First-principles data

Task: estimate the DFT (r2SCAN) result for the (0 0 1) face of La5P4S (I4/mmm) (d_slab = 14.9 Å).
Answer: ⟨d_NN⟩ 2.968 Å, distance between the top and bottom atomic planes of the slab 11.97 Å and separation of the closest pair of atoms 2.955 Å

Q: What does hybrid DFT (HSE06) give for Sc4Al4SO11 (P1) (close pair)?
A: The lattice constant a is 7.432 Å, the lattice constant b is 7.285 Å, the unit-cell edge length c is 7.363 Å and the shortest S–S distance is 2.852 Å.

Q: What does vdW-DF-cx give for a neutral vacancy on the Ge sublattice (8-fold site) in SrMg4Ge3 (P4/mmm) (32-atom simulation cell)?
A: The DOS within ~0.4 eV of E_F is 0.255 states/eV per atom.

Task: estimate the CHGNet 0.3.0+D3(BJ) (machine-learned potential) result for the (1 1 0) face of potassium tetrafluoropalladate(II) (C2/m) (d_slab = 15.0 Å).
Answer: γ_surf 0.38 J m-2

Task: estimate the HISS result for the (100) surface of YHf2Zr3N6 (C2/m) (13.7 Å film).
Answer: DOS within ~0.2 eV of E_F 0.222 states/eV per atom

Task: estimate the BEEF-vdW result for Cr on the vanadium site (next to 4 Ti and 4 V) in TiV2Ir (F-43m) (substitution level 1/16) (remark: doubtful: it includes the strain energy of another functional's geometry).
Answer: substitution energy E_sub 0.05 eV

Q: What does DFT-PBEsol give for the (0 1 0) face of gadolinium trifluoride (Pnma) (d_slab = 7.0 Å)?
A: The largest single-site spin moment (m_max) is 6.876 Bohr magnetons.

Q: What does MACE-MPA-0 (machine-learned potential) give for neutral P on the Ga site (next to 3 As and 1 P) in InGa5P3As3 (Pmm2) (24-site supercell, all Δμ = 0 relative to the elemental phases)?
A: The defect formation enthalpy ΔH_f is 1.91 eV.

Task: estimate the r2SCAN+SOC result for the (11-20) face of LaYAsSb (R3m) (d_slab = 4.3 Å) (remark: doubtful: it includes the strain energy of another functional's geometry).
Answer: γ_surf 0.93 J m-2

Task: estimate the M06-HF result for In3Ga3PAs5 (Pm).
Answer: theoretical width of the largest electronic gap close to E_F 5.350 eV and theoretical energy of the lowest unoccupied state relative to the highest occupied state 5.350 eV

Q: What does DFT (LDA) give for a neutral vacancy on the Tl sublattice in Tl2Au4S3 (Pmmn) (36-atom simulation cell) (remark: doubtful)?
A: The net μ_spin per cell is 0.007 Bohr magnetons and the largest single-site spin moment (m_max) is 0.002 Bohr magnetons.

Task: estimate the DFT (r2SCAN) result for the (1 1 0) face of CoNiSi (Pnma) (d_slab = 4.4 Å).
Answer: magnetic moment 0.42 μB per atom

Q: What does DFT (r2SCAN) give for the (1 0 0) face of RhAg8 (I4/mmm) (d_slab = 8.5 Å)?
A: The ⟨d_NN⟩ is 2.786 Å, the distance between the top and bottom atomic planes of the slab is 6.987 Å and the separation of the closest pair of atoms is 2.746 Å.

Task: estimate the DFT (r2SCAN) result for the (1 1 0) face of Nb4N5 (I4/m) (d_slab = 9.7 Å).
Answer: DOS within ~0.2 eV of E_F 0.205 states/eV per atom

Task: estimate the DFT-PBEsol result for a neutral vacancy on the Ni sublattice in filled beta-Mn-type Mo3Ni2N (24-atom simulation cell) (remark: doubtful: the average over energy may be far from the value at the Fermi level itself, and can even change the other way).
Answer: DOS within ~0.4 eV of E_F 0.669 states/eV per atom

Task: estimate the hybrid DFT (HSE06) result for a neutral Mo vacancy (site 3 of 4) in W5Mo7 (P2/m) (24-atom cell, Mo-rich) (remark: doubtful: it includes the strain energy of another functional's geometry).
Answer: defect formation enthalpy ΔH_f 3.97 eV

Task: estimate the SevenNet-l3i5 (machine-learned potential) result for Ag2ClF2 (Fddd) (remark: without LO-TO splitting).
Answer: maximum zone-center phonon frequency (no LO-TO splitting) 303 cm-1

Q: What does WC give for Al on the Mo site in Mo2Ga2C (P63/mmc) (substitution level 1/16) (remark: doubtful: it includes the strain energy of another functional's geometry)?
A: The substitution energy E_sub is 0.97 eV.

Q: What does DFT-PBEsol give for Hf2PtNiSi2 (R3m)?
A: The direction-averaged hole mass m_h (harmonic mean) is 0.717 mₑ, the Hill-averaged shear modulus G_H is 77.81 GPa, the modulus of elasticity (Hill average) is 202.3 GPa, the C11 is 272.0 GPa, the C12 is 120.7 GPa and the C13 is 110.6 GPa.

Task: estimate the hybrid DFT (HSE06) result for the (0 0 1) face of PtGeTe (P213) (d_slab = 15.6 Å) (remark: doubtful: it includes the strain energy of another functional's geometry).
Answer: γ_surf 0.81 J m-2

Q: What does hybrid DFT (HSE06) give for NaAuI3 (C2/m)?
A: The formation enthalpy is -0.67 eV/atom.

Task: estimate the DFT-PBEsol result for Gd on the U site in uranium trisilicide (Pm-3m) (substitution level 1/8).
Answer: lattice constant a 3.995 Å, avg. dopant–NN distance (12 neighbors) 2.837 Å and atomic volume change ΔΩ/Ω_0 0.754 %

Task: estimate the r2SCAN-L result for Au5Al (P-62m) (remark: doubtful: the k-mesh, or the interpolation on it, may be too coarse).
Answer: DOS within ~0.2 eV of E_F 0.294 states/eV per atom

Task: estimate the DFT-PBEsol result for Ca2Pt3AuGe4 (P-4m2).
Answer: DOS within ~0.4 eV of E_F 0.428 states/eV per atom